First-principles data

compound & case & theory & remark & Hill bulk modulus [GPa] & Hill shear modulus [GPa] \\
\hline
polar orthorhombic (Pca21) Hf0.5Zr0.5O2 with Se on 3.12% of the anion sites & relaxed lattice parameters and positions (zero stress), one Hf$_{16}$Zr$_{16}$O$_{62}$Se$_2$ SQS, no configurational averaging & r2SCAN+rVV10 & not checked against measurements & 206 & 96 \\
Al,Nb-codoped polar orthorhombic HfO$_2$ (Pca2₁) with 3.12% Al and 3.12% Nb on the cation sites & relaxed lattice parameters and positions (zero stress), one Hf$_{30}$AlNbO$_{64}$ SQS, no configurational averaging & HSE & not checked against measurements & 205 & 112 \\
polar Pca2₁ phase of HfO$_2$ with 12.5 cat.% Sc and compensating vacancies on 3.12% of O sites & relaxed lattice parameters and positions (zero stress), one Hf$_{28}$Sc$_4$O$_{62}$ SQS, no configurational averaging & r²SCAN & not checked against measurements & 212 & 102 \\
polar Pca2₁ phase of Hf$_{0.75}$Zr$_{0.25}$O$_2$ with 6.25 cat.% Sc and compensating vacancies on 1.56% of O sites & relaxed lattice parameters and positions (zero stress), one Hf$_{23}$Zr$_7$Sc$_2$O$_{63}$ SQS, no configurational averaging & r²SCAN & not checked against measurements & 215 & 109 \\
polar orthorhombic (Pca21) ZrO$_2$ with La on 12.5% of the cation sites and F on 6.25% of the anion sites & relaxed lattice parameters and positions (zero stress), one Zr$_{28}$La$_4$O$_{60}$F$_4$ SQS, no configurational averaging & GGA-PBEsol & not checked against measurements & 187 & 85 \\
tetragonal (P42/nmc) ZrO$_2$ co-doped with Gd on 6.25% and Si on 3.12% of the cation sites, with compensating vacancies on 1.56% of the O sites & relaxed lattice parameters and positions (zero stress), one Zr$_{29}$Gd$_2$SiO$_{63}$ SQS, no configurational averaging & r2SCAN+rVV10 & not checked against measurements & 201 & 66 \\
polar orthorhombic (Pca21) HfO2 with Y on 6.25% of the cation sites and F on 3.12% of the anion sites & stress-free, one quasi-random Hf30Y2O62F2 cell & r2SCAN+rVV10 & not checked against measurements & 222 & 115 \\
In,Ta-codoped polar orthorhombic ZrO$_2$ (Pca2₁) with 6.25% In and 6.25% Ta on the cation sites & relaxed lattice parameters and positions (zero stress), one Zr$_{28}$In$_2$Ta$_2$O$_{64}$ SQS, no configurational averaging & GGA-PBEsol & not checked against measurements & 200 & 100 \\
Y,Ta-codoped polar orthorhombic HfO$_2$ (Pca2₁) with 3.12% Y and 3.12% Ta on the cation sites & relaxed lattice parameters and positions (zero stress), one Hf$_{30}$YTaO$_{64}$ SQS, no configurational averaging & r²SCAN & not checked against measurements & 217 & 116 \\
monoclinic (P21/c) HfO2 with La on 12.5% of the cation sites and Nb on 12.5% of the cation sites & stress-free, one quasi-random Hf24La4Nb4O64 cell & r2SCAN+rVV10 & not checked against measurements & 193 & 57 \\
polar orthorhombic (Pca21) Hf$_{0.5}$Zr$_{0.5}$O$_2$ with Ta on 3.12% of the cation sites and N on 1.56% of the anion sites & relaxed lattice parameters and positions (zero stress), one Zr$_{16}$Hf$_{15}$TaO$_{63}$N SQS, no configurational averaging & DFT-LDA & not checked against measurements & 233 & 115 \\
HfO$_2$ (polar orthorhombic, Pca2_1) co-doped with Al on 6.25% and Sc on 6.25% of cation sites, with charge-compensating vacancies on 3.12% of the O sublattice & relaxed lattice parameters and positions (zero stress), one Hf$_{28}$Al$_2$Sc$_2$O$_{62}$ SQS, no configurational averaging & r²SCAN & not checked against measurements; uncertain, as one strain is very soft & 185 & 65 \\
zirconium-alloyed HfO$_2$ in the tetragonal P42/nmc structure with the solute occupying 25% of cation positions and filling one by one the adjacent cation layers stacked along the a axis of the polar cell & fully relaxed Hf$_{24}$Zr$_8$O$_{64}$ supercell & r2SCAN+rVV10 & not checked against measurements & 206 & 74 \\
polar orthorhombic (Pca21) HfO$_2$ with Ta on 3.12% of the cation sites and N on 1.56% of the anion sites & relaxed lattice parameters and positions (zero stress), one Hf$_{31}$TaO$_{63}$N SQS, no configurational averaging & DFT-LDA & not checked against measurements & 240 & 121 \\
Ca-substituted polar orthorhombic ZrO$_2$ with Ca on 3.12% of cation sites, having compensating vacancies on 1.56% and uncompensated vacancies on 1.56% of its O sites & relaxed lattice parameters and positions (zero stress), one Zr$_{31}$CaO$_{62}$ SQS, no configurational averaging & DFT-LDA & not checked against measurements & 217 & 99 \\
polar orthorhombic (Pca21) ZrO2 with Ce on 12.5% of the cation sites, with the dopants filling adjacent cation planes in turn, normal to the polar phase's b axis & stress-free, Zr28Ce4O64 cell & r2SCAN+rVV10 & not checked against measurements & 209 & 98 \\
Lu,Nb-codoped polar orthorhombic HfO$_2$ (Pca2₁) with 6.25% Lu and 6.25% Nb on the cation sites & relaxed lattice parameters and positions (zero stress), one Hf$_{28}$Lu$_2$Nb$_2$O$_{64}$ SQS, no configurational averaging & r2SCAN+rVV10 & not checked against measurements & 222 & 117 \\
Al,Ta-codoped polar orthorhombic HfO$_2$ (Pca2₁) with 6.25% Al and 6.25% Ta on the cation sites & relaxed lattice parameters and positions (zero stress), one Hf$_{28}$Al$_2$Ta$_2$O$_{64}$ SQS, no configurational averaging & DFT-LDA & not checked against measurements & 224 & 113 \\
polar orthorhombic (Pca21) ZrO2 with Y on 12.5% of the cation sites and Ta on 12.5% of the cation sites & stress-free, one quasi-random Zr24Y4Ta4O64 cell & r²SCAN & not checked against measurements & 181 & 98 \\
Sc,Mo-codoped polar orthorhombic ZrO$_2$ (Pca2₁) with 6.25% Sc and 3.12% Mo on the cation sites & relaxed lattice parameters and positions (zero stress), one Zr$_{29}$Sc$_2$MoO$_{64}$ SQS, no configurational averaging & r2SCAN+rVV10 & not checked against measurements & 195 & 105 \\
monoclinic P21/c Hf$_{0.5}$Zr$_{0.5}$O$_2$ co-doped with La (6.25%) and Ta (6.25%) on the cation sublattice & relaxed lattice parameters and positions (zero stress), one Hf$_{14}$Zr$_{14}$La$_2$Ta$_2$O$_{64}$ SQS, no configurational averaging & r2SCAN+rVV10 & not checked against measurements & 152 & 87 \\
polar Pca2₁ phase of ZrO$_2$ with 6.25 cat.% Sc and compensating vacancies on 1.56% of O sites & relaxed lattice parameters and positions (zero stress), one Zr$_{30}$Sc$_2$O$_{63}$ SQS, no configurational averaging & DFT-LDA & not checked against measurements & 222 & 103 \\
polar orthorhombic (Pca21) HfO2 with Y on 12.5% of the cation sites and compensating vacancies on 3.12% of the O sites, with the dopants filling adjacent cation planes in turn, normal to the polar phase's a axis & stress-free, Hf28Y4O62 cell & HSE & not checked against measurements & 212 & 97 \\
polar ZrO$_2$ (Pca2_1, No. 29) with 12.5% La occupancy of the cation positions, the dopants grouped on adjoining sites and 3.12% of the O positions left empty to compensate & fully relaxed Zr$_{28}$La$_4$O$_{62}$ supercell & GGA-PBEsol & not checked against measurements; the polar phase is strongly distorted; uncertain, as one strain is very soft & 185 & 75 \\